Computed values

formula & space group & system & method & remark & result \\
\hline
Al2 N1 Ti6 & P$\bar{3}$m1 & - & r2SCAN meta-GGA & - & energy of formation -0.73 eV per atom \\
Ga3 Ti2 Zr3 & P6$_{3}$/mcm & neutral vacant Zr site, Zr-rich & r2SCAN meta-GGA & - & unrelaxed formation energy 3.87 eV; change of net moment 0.9 μB \\
rhombohedral LiNbO$_{3}$ & R3c & Ti atom occupying a Nb lattice site & r2SCAN with HSE06 band edges & further charges may be stable & unpaired electrons (charge +3) 0.00; unpaired electrons (charge +2) 1; unpaired electrons (charge -1) 0.00 \\
AuGa2 & Fm-3m & neutral Ga vacancy, Ga-rich & r2SCAN meta-GGA & - & defect formation energy 0.91 eV \\
4H-SiC & - & P atom occupying a Si lattice site neighboring a vacant Si site & HSE06 hybrid DFT & P_Si–v_Si can rearrange into a lower defect; shallow levels aren't counted & lowest stable charge -3 e \\
m-HfO$_{2}$ & - & Ba atom occupying a Hf lattice site neighboring a Lu atom occupying a Hf lattice site & r2SCAN meta-GGA & the host may rearrange around Ba_Hf–Lu_Hf(0); the host may rearrange around Ba_Hf–Lu_Hf(-1) & transition level above valence band (0/-1) 0.26 eV \\
Dy1 O2 Rb1 & R$\bar{3}$m & Mg atom occupying a Dy lattice site & r2SCAN with HSE06 band edges & - & emission width at 300 K (electron capture at charge 0) 0.67 eV \\
GdBiO4 & P21/c & (210) surface, ending in 2 O (out of 3 O) over O, O, O, O (out of 3 O) and O & r2SCAN meta-GGA & - & moment within spheres of topmost atoms (Gd) 6.83 μB \\
h-BN & P63/mmc & Al on B's site & HSE06 hybrid DFT & some electrons of Al_B(-2) may be the host's own & net spin moment (charge -2) 0 μB \\
Ga2 O4 Sr1 & P2$_{1}$/c & Li atom occupying a Sr lattice site, site 4e at 0.46 0.74 0.15 & r2SCAN with HSE06 band edges & - & transition level above valence band (0/-1) 1.70 eV; transition level below conduction band (0/-1) 3.24 eV \\
Cu$_{2}$Cd$_{0.083}$Mg$_{0.917}$SiSe$_{4}$ & Pmn2$_{1}$ & statistically disordered mixed crystal & HSE06 hybrid DFT & - & computed band gap 2.05 eV \\
Ca3 O7 Ru2(010) slab & P2/c & outermost layer 2 O, subsurface 2 O and 2 Ca & r2SCAN meta-GGA & - & outer atoms move out from slab middle (O) -0.10 Å \\